Calculated properties

Task: estimate the PET-MAD-S 1.6 (machine-learned potential) result for CuZn₂AlS₄ (I4̄2m).
Answer: formation energy -1.01 eV/atom

Task: estimate the GGA-PBEsol result for ordered In₀.₅Ga₀.₂₅Al₀.₂₅N (Pm).
Answer: formation energy -0.41 eV/atom

Q: What does PET-OMAD-S (machine-learned potential) give for Zr₂MoCu (Fm3̄m)?
A: The formation energy is -0.09 eV/atom.

Task: estimate the r2SCAN meta-GGA result for Na₂SiTeO₆ (R3).
Answer: formation energy -1.97 eV/atom

Task: estimate the MACE-MPA-0 (machine-learned potential) result for Al₂CO (I4̄2d).
Answer: formation energy -1.32 eV/atom

Q: What does r2SCAN meta-GGA give for CaIr₂O₆ (P3̄1m) (remark: doubtful)?
A: The formation energy is -1.39 eV/atom.

Task: estimate the GGA-PBEsol result for CSi₅ (P3m1).
Answer: formation energy 0.27 eV/atom

Q: What does PET-OMAD-S (machine-learned potential) give for In2Al4P3Sb3 (P3m1)?
A: The formation energy is -0.21 eV/atom.

Q: What does r2SCAN+SOC give for ZrWMo2Si8 (P4/mmm)?
A: The formation energy is -0.39 eV/atom.

Task: estimate the r2SCAN meta-GGA result for Li₃TaS₄ (P4̄3m).
Answer: formation energy -1.36 eV/atom

Q: What does r2SCAN meta-GGA give for Ca2LaO3 (P-3m1)?
A: The formation energy is -3.11 eV/atom.

Task: estimate the r2SCAN meta-GGA result for MnPt₃O₆ (Cmmm) (remark: not the ground state).
Answer: formation energy -0.94 eV/atom

Task: estimate the GGA-PBEsol result for Pb₂SnS₃ (Pmmn).
Answer: formation energy -0.53 eV/atom

Q: What does HSE06 hybrid DFT give for ordered K₀.₅Na₀.₅InI₂ (P2/m)?
A: The formation energy is -1.06 eV/atom.

Q: What does r2SCAN meta-GGA give for CaAgSi₃ (I4mm)?
A: The formation energy is -0.14 eV/atom.

Q: What does r2SCAN+D3(BJ)+SOC give for VNb₂C₂ (R3̄m)?
A: The formation energy is -0.61 eV/atom.

Q: What does HSE06 hybrid DFT give for CuAlCl4 (I-4)?
A: The formation energy is -1.36 eV/atom.

Q: What does PET-OMAD-S (machine-learned potential) give for MgCd2ZnTe4 (P-42m)?
A: The formation energy is -0.49 eV/atom.

Q: What does SOGGA give for EuMn₂P₂ (P3̄m1)?
A: The formation energy is -0.81 eV/atom.

Task: estimate the PBEsol+D3(BJ) result for GaAl₃PBi₃ (Cm) (remark: doubtful: it includes the strain energy of another functional's geometry).
Answer: formation energy 0.07 eV/atom

Q: What does GGA-PBEsol give for NaCdPS₄ (I4̄)?
A: The formation energy is -0.60 eV/atom.

Task: estimate the r2SCAN meta-GGA result for Ca₄RuN₄ (P1̄).
Answer: formation energy -0.78 eV/atom

As measured, ZrAl (Cmcm) has a formation enthalpy of -85 kJ/mol.
Q: What does RPA@r2SCAN give for ZrAl (P4/mmm)?
A: The formation energy is -0.47 eV/atom.

Task: estimate the HSE06 hybrid DFT result for Ta₅Cu (P4/mmm) (remark: doubtful: it includes the strain energy of another functional's geometry).
Answer: formation energy 0.09 eV/atom

Q: What does mBEEF give for LaZn₃ (P6₃/mmc) (remark: doubtful: it includes the strain energy of another functional's geometry)?
A: The formation energy is -0.30 eV/atom.

Task: estimate the mBEEF result for A15 Mo₃Al.
Answer: formation energy -0.26 eV/atom

Task: estimate the PET-MAD-S 1.6+D3(BJ) (machine-learned potential) result for ordered Zr₀.₅Ti₀.₅SnSSe₃ (Cm).
Answer: formation energy -0.98 eV/atom

Task: estimate the BLYP result for Zr₂GaN (P6₃/mmc) (remark: doubtful: it includes the strain energy of another functional's geometry).
Answer: formation energy -1.19 eV/atom

Task: estimate the GGA-PBEsol result for ordered In₀.₅Ga₀.₂₅Al₀.₂₅Sb₀.₅As₀.₅ (P1).
Answer: formation energy -0.18 eV/atom

Q: What does GGA-PBEsol give for Ra2AsI (R-3m)?
A: The formation energy is -1.42 eV/atom.

Task: estimate the GGA-PBEsol result for ordered Ba₀.₅Sr₀.₅PbO₂ (Cmmm).
Answer: formation energy -1.87 eV/atom

Task: estimate the GGA-PBEsol result for RuMo₃C₂N₂ (P3̄m1).
Answer: formation energy -0.26 eV/atom